- Si$_{27}$C$_{18}$O$_{45}$H$_{54}$ model of organosilicate glass (SiCOH) with a methyl-to-silicon ratio of 2:3, one triplet O2 molecule, most stable site in a single supercell, center 2.36 Å from the nearest unperturbed host atom, shortest guest–host distance d(O–H) = 2.52 Å, static: r²SCAN+rVV10 (remark: the glass is a bond-switching model; the search can miss sites where the gas takes an electron or reacts) maximum guest harmonic frequency in the frozen-host approximation 1640 1/cm, guest harm. vib. freq. (2nd highest, glass fixed) 130 1/cm, 3rd highest harmonic eigenfrequency of the guest with the glass immobilised 110 1/cm, 4th largest harmonic wavenumber of the guest species with the host immobilized 90 1/cm, 5th largest harmonic wavenumber of the guest species with the host immobilized 70 1/cm, 6th largest harmonic wavenumber of the guest species with the host immobilized 50 1/cm
- amorphous-phase HfO$_2$, one N2 molecule, at the TS, bottleneck of one cell, d(center–nearest atom) = 1.59 Å in the unperturbed host, guest–host d$_{min}$ = 2.22 Å for N···Hf: r²SCAN+rVV10 (remark: a learned potential made the glass; bonds of the glass change; for the intact gas, which may also react with the glass; the gas only turns or shifts at the saddle; a lower path may be missing) maximum guest harmonic frequency in the frozen-host approximation 2490 1/cm, guest harm. vib. freq. (2nd highest, glass fixed) 460 1/cm, 3rd highest harmonic eigenfrequency of the guest with the glass immobilised 420 1/cm, 4th largest harmonic wavenumber of the guest species with the host immobilized 330 1/cm, 5th largest harmonic wavenumber of the guest species with the host immobilized 290 1/cm
- amorphous carbon hydrogenated to 36 at.% H (model composition C$_{96}$H$_{54}$), one NH3 molecule, at one cell's bottleneck, in a ring of 27 C atoms, centred 1.45 Å from the nearest atom of the undisturbed glass, closest contact H to H 1.68 Å, at the transition state: r²SCAN+rVV10 (remark: the glass is a bond-switching model; for the intact gas, which may also react with the glass) maximum guest harmonic frequency in the frozen-host approximation 3650 1/cm, guest harm. vib. freq. (2nd highest, glass fixed) 3580 1/cm, 3rd highest harmonic eigenfrequency of the guest with the glass immobilised 3480 1/cm, 4th largest harmonic wavenumber of the guest species with the host immobilized 1630 1/cm, 5th largest harmonic wavenumber of the guest species with the host immobilized 1620 1/cm, 6th largest harmonic wavenumber of the guest species with the host immobilized 1110 1/cm
- compacted amorphous SiO$_2$, one N2 molecule, saddle point at a single cell's diffusion bottleneck, in an Si7O7 ring, centered 1.93 Å from the closest atom of the guest-free glass, closest contact d(N–O) = 2.45 Å: r²SCAN+rVV10 (remark: the glass is a bond-switching model) maximum guest harmonic frequency in the frozen-host approximation 2480 1/cm, guest harm. vib. freq. (2nd highest, glass fixed) 340 1/cm, 3rd highest harmonic eigenfrequency of the guest with the glass immobilised 270 1/cm, 4th largest harmonic wavenumber of the guest species with the host immobilized 240 1/cm, 5th largest harmonic wavenumber of the guest species with the host immobilized 230 1/cm
- amorphous silicon oxycarbide with 9% C and no H (modelled as Si42C10O64), one CH4 molecule, at one cell's lowest site, centred 3.44 Å from the nearest atom of the undisturbed glass, closest contact H to O 2.61 Å, at rest: r²SCAN+rVV10 (remark: the glass is a bond-switching model) 7th largest harmonic wavenumber of the guest species with the host immobilized 1310 1/cm, 8th largest harmonic wavenumber of the guest species with the host immobilized 1310 1/cm, 9th largest harmonic wavenumber of the guest species with the host immobilized 1300 1/cm, 10th largest harmonic wavenumber of the guest species with the host immobilized 140 1/cm, 11th largest harmonic wavenumber of the guest species with the host immobilized 100 1/cm
- a-SiOCN (11 at.% H, Si$_{40}$O$_{40}$N$_{18}$C$_{10}$H$_{14}$ supercell), one H2O molecule, TS, one cell's bottleneck, 10 Si/3 C/2 N/5 O ring, center 2.29 Å from nearest pristine-glass atom, min. contact 1.59 Å (H–O): r²SCAN+rVV10 (remark: the glass is a bond-switching model; for the intact gas, which may also react with the glass) maximum guest harmonic frequency in the frozen-host approximation 3820 1/cm, guest harm. vib. freq. (2nd highest, glass fixed) 3570 1/cm, 3rd highest harmonic eigenfrequency of the guest with the glass immobilised 1560 1/cm, 4th largest harmonic wavenumber of the guest species with the host immobilized 730 1/cm, 5th largest harmonic wavenumber of the guest species with the host immobilized 440 1/cm, 6th largest harmonic wavenumber of the guest species with the host immobilized 370 1/cm
- amorphous-phase Si$_2$N$_2$O, one H2O molecule, most stable site in a single supercell, center 2.05 Å from the nearest unperturbed host atom, shortest guest–host distance d(O–Si) = 1.91 Å, static: r²SCAN+rVV10 (remark: a learned potential made the glass; for the intact gas, which may also react with the glass) maximum guest harmonic frequency in the frozen-host approximation 3650 1/cm, guest harm. vib. freq. (2nd highest, glass fixed) 3500 1/cm, 3rd highest harmonic eigenfrequency of the guest with the glass immobilised 1540 1/cm, 4th largest harmonic wavenumber of the guest species with the host immobilized 830 1/cm, 5th largest harmonic wavenumber of the guest species with the host immobilized 630 1/cm, 6th largest harmonic wavenumber of the guest species with the host immobilized 470 1/cm
- a-Si:H (10% H, H$_{12}$Si$_{108}$ cell), one CO molecule, most stable site in a single supercell, center 2.21 Å from the nearest unperturbed host atom, shortest guest–host distance d(C–H) = 2.39 Å, static: r²SCAN+rVV10 (remark: a learned potential made the glass; for the intact gas, which may also react with the glass) maximum guest harmonic frequency in the frozen-host approximation 2100 1/cm, guest harm. vib. freq. (2nd highest, glass fixed) 190 1/cm, 3rd highest harmonic eigenfrequency of the guest with the glass immobilised 180 1/cm, 4th largest harmonic wavenumber of the guest species with the host immobilized 170 1/cm, 5th largest harmonic wavenumber of the guest species with the host immobilized 100 1/cm, 6th largest harmonic wavenumber of the guest species with the host immobilized 90 1/cm
- non-crystalline SiCN hydrogenated to 21 at.% H (cell formula Si$_{46}$N$_{32}$C$_{26}$H$_{28}$), one CH4 molecule, saddle point at one simulation cell's bottleneck, Si11C5N6 ring, centered 1.82 Å from the closest atom of the pristine glass, closest contact H···H = 1.73 Å: r²SCAN+rVV10 (remark: the glass is a bond-switching model; for the intact gas, which may also react with the glass) maximum guest harmonic frequency in the frozen-host approximation 3210 1/cm, guest harm. vib. freq. (2nd highest, glass fixed) 3180 1/cm, 3rd highest harmonic eigenfrequency of the guest with the glass immobilised 3120 1/cm, 4th largest harmonic wavenumber of the guest species with the host immobilized 3010 1/cm, 5th largest harmonic wavenumber of the guest species with the host immobilized 1560 1/cm, 6th largest harmonic wavenumber of the guest species with the host immobilized 1540 1/cm
- OSG (SiCOH) with a Si-CH$_2$-Si to Si-O-Si ratio of 1:3 (Si$_{32}$C$_{16}$O$_{48}$H$_{32}$ cell), one CH4 molecule, at rest in the lowest-energy site of one cell, centered 2.69 Å from the nearest atom of the pristine glass, shortest H–H contact 2.36 Å: r²SCAN+rVV10 (remark: the glass is a bond-switching model) 13th largest harmonic wavenumber of the guest species with the host immobilized 110 1/cm, 14th largest harmonic wavenumber of the guest species with the host immobilized 100 1/cm, 15th largest harmonic wavenumber of the guest species with the host immobilized 70 1/cm
- amorphous-phase Si$_4$O$_5$N$_2$, one CO2 molecule, most stable site in a single supercell, center 2.72 Å from the nearest unperturbed host atom, shortest guest–host distance d(C–O) = 2.74 Å, static: r²SCAN+rVV10 (remark: a learned potential made the glass; for the intact gas, which may also react with the glass) maximum guest harmonic frequency in the frozen-host approximation 2400 1/cm, guest harm. vib. freq. (2nd highest, glass fixed) 1350 1/cm, 3rd highest harmonic eigenfrequency of the guest with the glass immobilised 630 1/cm, 4th largest harmonic wavenumber of the guest species with the host immobilized 630 1/cm, 5th largest harmonic wavenumber of the guest species with the host immobilized 150 1/cm, 6th largest harmonic wavenumber of the guest species with the host immobilized 130 1/cm
- SiO$_2$ (amorphous, Si:OH = 6:1, model formula Si$_{36}$O$_{75}$H$_6$), one HF molecule, most stable site in a single supercell, center 1.65 Å from the nearest unperturbed host atom, shortest guest–host distance d(H–O) = 1.55 Å, static: r²SCAN+rVV10 (remark: the glass is a bond-switching model) maximum guest harmonic frequency in the frozen-host approximation 3130 1/cm, guest harm. vib. freq. (2nd highest, glass fixed) 950 1/cm, 3rd highest harmonic eigenfrequency of the guest with the glass immobilised 820 1/cm, 4th largest harmonic wavenumber of the guest species with the host immobilized 240 1/cm, 5th largest harmonic wavenumber of the guest species with the host immobilized 190 1/cm, 6th largest harmonic wavenumber of the guest species with the host immobilized 100 1/cm
- hydrogenated amorphous silicon nitride (SiN:H) with 20% H (modelled as Si44N62H26), one CH4 molecule, at one cell's bottleneck, in a ring of 9 Si and 9 N atoms, centred 1.23 Å from the nearest atom of the undisturbed glass, closest contact H to H 1.59 Å, at the transition state: r²SCAN+rVV10 (remark: the glass is a bond-switching model) maximum guest harmonic frequency in the frozen-host approximation 3490 1/cm, guest harm. vib. freq. (2nd highest, glass fixed) 3240 1/cm, 3rd highest harmonic eigenfrequency of the guest with the glass immobilised 3200 1/cm, 4th largest harmonic wavenumber of the guest species with the host immobilized 3040 1/cm, 5th largest harmonic wavenumber of the guest species with the host immobilized 1580 1/cm, 6th largest harmonic wavenumber of the guest species with the host immobilized 1510 1/cm
- organosilicate glass (SiCOH) with one methyl group to three Si (modelled as Si30C10O55H30), one CH4 molecule, at one cell's lowest site, centred 3.06 Å from the nearest atom of the undisturbed glass, closest contact H to H 2.83 Å, at rest: r²SCAN+rVV10 (remark: the glass is a bond-switching model) 7th largest harmonic wavenumber of the guest species with the host immobilized 1320 1/cm, 8th largest harmonic wavenumber of the guest species with the host immobilized 1310 1/cm, 9th largest harmonic wavenumber of the guest species with the host immobilized 1310 1/cm, 10th largest harmonic wavenumber of the guest species with the host immobilized 150 1/cm, 11th largest harmonic wavenumber of the guest species with the host immobilized 120 1/cm, 12th largest harmonic wavenumber of the guest species with the host immobilized 70 1/cm
- amorphous HfSiO4, one H2O molecule, at one cell's lowest site, centred 2.5 Å from the nearest atom of the undisturbed glass, closest contact H to O 1.63 Å, at rest: r²SCAN+rVV10 (remark: a learned potential made the glass; for the intact gas, which may also react with the glass) 7th largest harmonic wavenumber of the guest species with the host immobilized 340 1/cm, 8th largest harmonic wavenumber of the guest species with the host immobilized 240 1/cm, 9th largest harmonic wavenumber of the guest species with the host immobilized 140 1/cm
- non-crystalline SiCN hydrogenated to 39 at.% H (cell formula Si$_{36}$N$_{22}$C$_{28}$H$_{54}$), one HF molecule, at the TS, bottleneck of one cell, d(center–nearest atom) = 1.35 Å in the unperturbed host, guest–host d$_{min}$ = 1.97 Å for H···N: r²SCAN+rVV10 (remark: the glass is a bond-switching model; for the intact gas, which may also react with the glass; what the saddle joins is unconfirmed; the barrier is only a lower bound for its path; a lower path may be missing) maximum guest harmonic frequency in the frozen-host approximation 3530 1/cm, guest harm. vib. freq. (2nd highest, glass fixed) 720 1/cm, 3rd highest harmonic eigenfrequency of the guest with the glass immobilised 570 1/cm, 4th largest harmonic wavenumber of the guest species with the host immobilized 240 1/cm, 5th largest harmonic wavenumber of the guest species with the host immobilized 160 1/cm